Computed values

formula  symmetry  system  theory  result
Ta2Au  P42/mnm  (001) surface, ending in 4 Ta over Ta6Au5 and, on the other side, ending in Ta6Au5 over 4 Ta  r2SCAN  avg. surface energy γ_s 2.49 J m⁻²; half the trace of the mean surface stress tensor (tensile positive) 3.4 N/m
EuCdSn  #186  (0001) surface plane, Cd termination above Sn and, on the other side, Eu termination above Sn  r2SCAN  avg. surface energy γ_s 0.75 J m⁻²; half the trace of the mean surface stress tensor (tensile positive) 0.3 N/m
La2Cu3Ga  #69  (010) surface plane, LaCu2 termination above LaCuGa and, on the other side, LaCuGa termination above LaCu2  r2SCAN  avg. surface energy γ_s 1.18 J m⁻²; half the trace of the mean surface stress tensor (tensile positive) 0.9 N/m
Pu2C3-type lanthanum sesquicarbide  -  (211) surface plane, La termination above La and C and, on the other side, La termination above C, C, La and C  r2SCAN  avg. surface energy γ_s 0.90 J m⁻²; half the trace of the mean surface stress tensor (tensile positive) 0.4 N/m
Ga8As7N  F-43m  (111) surface, ending in 3 Ga over 4 As and, on the other side, ending in Ga over As3N  r2SCAN  avg. surface energy γ_s 0.99 J m⁻²; half the trace of the mean surface stress tensor (tensile positive) 1.3 N/m
Sc3Rh5B2  #127  (100) surface plane, ScRh termination above Rh and, on the other side, Rh termination above B  r2SCAN  avg. surface energy γ_s 2.30 J m⁻²; half the trace of the mean surface stress tensor (tensile positive) 1.8 N/m
Ba2BiScO6  #225  (100) surface plane, BiScO4 termination above Ba2O2 and, on the other side, Ba2O2 termination above BiScO4  r2SCAN  avg. surface energy γ_s 1.11 J m⁻²; energy of occupied surface states above the valence band maximum 0.31 eV; energy of the lowest unoccupied surface state below the CBM 1.24 eV; half the trace of the mean surface stress tensor (tensile positive) 1.5 N/m
LaPt4In  #216  (111) surface plane, 3 Pt termination above In and, on the other side, La termination above Pt  r2SCAN  avg. surface energy γ_s 1.30 J m⁻²; half the trace of the mean surface stress tensor (tensile positive) 1.9 N/m
Ni2CoSe4  #12  (001) surface plane, half a layer of Ni termination above Se  r2SCAN  avg. surface energy γ_s 0.58 J m⁻²; half the trace of the mean surface stress tensor (tensile positive) 1.1 N/m
Y2Fe17C3  #166  (01-12) surface plane, 3 Fe termination above 2 Fe and, on the other side, Fe3C termination above 3 Fe  r2SCAN  avg. surface energy γ_s 2.33 J m⁻²; half the trace of the mean surface stress tensor (tensile positive) 0.9 N/m
Zr3TiZn8  #160  (10-11) surface plane, Zn termination above Zr, 3 Zn, Zr, Zn and Ti and, on the other side, Zr termination above 3 Zn and Ti  r2SCAN  avg. surface energy γ_s 1.69 J m⁻²; half the trace of the mean surface stress tensor (tensile positive) 1.3 N/m
Ti2V2GeSi  P4mm  (001) surface, ending in Ti over Ge and, on the other side, ending in Ti over Si  r2SCAN  avg. surface energy γ_s 2.20 J m⁻²; half the trace of the mean surface stress tensor (tensile positive) -2.3 N/m
SrNi2P2  #139  (001) surface plane, Sr termination above P and, on the other side, P termination above 2 Ni  r2SCAN  avg. surface energy γ_s 0.99 J m⁻²; half the trace of the mean surface stress tensor (tensile positive) -0.3 N/m
Sc5AsSe4  #71  (011) surface plane, Se termination above Sc, Se, Sc, Se, Sc and Se and, on the other side, Sc termination above As  r2SCAN  avg. surface energy γ_s 0.79 J m⁻²; half the trace of the mean surface stress tensor (tensile positive) 1.2 N/m
Ag2CuFeF7  #15  (20-1) surface plane, half a layer of F termination above F and F  r²SCAN+U  avg. surface energy γ_s 0.45 J m⁻²; energy of the lowest unoccupied surface state below the CBM 0.59 eV; half the trace of the mean surface stress tensor (tensile positive) 1.4 N/m
Ba6PdCu  #163  (0001) surface plane, Cu termination above 3 Ba and, on the other side, 3 Ba termination above Pd  r2SCAN  avg. surface energy γ_s 0.40 J m⁻²; half the trace of the mean surface stress tensor (tensile positive) -0.1 N/m
La2Zn2SbAsO2  P4mm  (102) surface, ending in O over Zn and Sb and, on the other side, ending in Zn over O and As  r2SCAN  avg. surface energy γ_s 0.60 J m⁻²; energy of occupied surface states above the valence band maximum 0.33 eV; half the trace of the mean surface stress tensor (tensile positive) 1.0 N/m
ScZrAl2  #123  (100) surface plane, ScZr termination above 2 Al and, on the other side, 2 Al termination above ScZr  r2SCAN  avg. surface energy γ_s 1.78 J m⁻²; half the trace of the mean surface stress tensor (tensile positive) 1.2 N/m
CrGa  #166  (02-21) surface plane, Cr termination above Ga and, on the other side, Ga termination above 2 Cr  r2SCAN  avg. surface energy γ_s 1.46 J m⁻²; half the trace of the mean surface stress tensor (tensile positive) 0.9 N/m
AgCuIn2Se4  #82  (101) surface plane, Se termination above In and, on the other side, Cu termination above Se and Ag  r²SCAN+rVV10  avg. surface energy γ_s 0.50 J m⁻²; half the trace of the mean surface stress tensor (tensile positive) 0.2 N/m
Th2Ga  #140  (110) surface plane, 2 Th termination above Th and, on the other side, Th termination above 2 Ga  r2SCAN  avg. surface energy γ_s 1.37 J m⁻²; half the trace of the mean surface stress tensor (tensile positive) 1.6 N/m
Cs5Cd2Tl11  Amm2  (001) surface, ending in Tl over Tl, 2 Tl, 2 Tl (out of CsTl2) and 2 Cd and, on the other side, ending in Cs (out of CsTl2) over 2 Cs, Tl, 2 Tl, 2 Cs and 2 Tl  r2SCAN  avg. surface energy γ_s 0.37 J m⁻²; half the trace of the mean surface stress tensor (tensile positive) 0.1 N/m
Ga4As3P  P-43m  (210) surface, ending in half a plane of As over 2 Ga  r2SCAN  avg. surface energy γ_s 1.05 J m⁻²; energy of the lowest unoccupied surface state below the CBM 0.28 eV; half the trace of the mean surface stress tensor (tensile positive) 1.7 N/m
BaCuSi  #198  (110) surface plane, 2 Ba termination above BaCuSi and, on the other side, BaCuSi termination above Si  r2SCAN  avg. surface energy γ_s 0.82 J m⁻²; half the trace of the mean surface stress tensor (tensile positive) 0.4 N/m
ScFe4Al8  #139  (100) surface plane, Al termination above Al and 4 Fe and, on the other side, ScAl4 termination above Al  r2SCAN  avg. surface energy γ_s 1.69 J m⁻²; half the trace of the mean surface stress tensor (tensile positive) 1.4 N/m
Bi2NiGaO6  #146  (0001) surface plane, Ni termination above 3 O and, on the other side, Bi termination above 3 O  r2SCAN  avg. surface energy γ_s 0.72 J m⁻²; half the trace of the mean surface stress tensor (tensile positive) 1.3 N/m
BaLu2O4  #227  (100) surface plane, half a layer of Ba termination above 2 O  r2SCAN  avg. surface energy γ_s 1.01 J m⁻²; energy of occupied surface states above the valence band maximum 0.48 eV; energy of the lowest unoccupied surface state below the CBM 0.31 eV; half the trace of the mean surface stress tensor (tensile positive) 0.3 N/m
LaPdIn  #189  (11-21) surface plane, half a layer of PdIn termination above La and, on the other side, half a layer of PdIn termination above 2 Pd  r2SCAN  avg. surface energy γ_s 1.02 J m⁻²; half the trace of the mean surface stress tensor (tensile positive) 0.9 N/m
Ca2RhCuGa  #44  (110) surface plane, Ga termination above Ca and, on the other side, Ca termination above RhCu  r2SCAN  avg. surface energy γ_s 1.10 J m⁻²; half the trace of the mean surface stress tensor (tensile positive) 1.4 N/m
Ca3N2  Ia-3  (211) surface, ending in half a plane of Ca2N2 over CaN  r2SCAN  avg. surface energy γ_s 1.09 J m⁻²; half the trace of the mean surface stress tensor (tensile positive) 0.0 N/m
Y4PdGa12  Im-3m  (111) surface, ending in Pd over 3 Ga and, on the other side, ending in 3 Ga over Y4Ga6  r2SCAN  avg. surface energy γ_s 1.14 J m⁻²; half the trace of the mean surface stress tensor (tensile positive) 2.1 N/m
Y14ScIn  #123  (100) surface plane, Y2.5In0.5 (out of Y3In) termination above 4 Y and, on the other side, Y0.5In0.5 (out of Y3In) termination above 4 Y  r2SCAN  avg. surface energy γ_s 1.06 J m⁻²; half the trace of the mean surface stress tensor (tensile positive) 0.7 N/m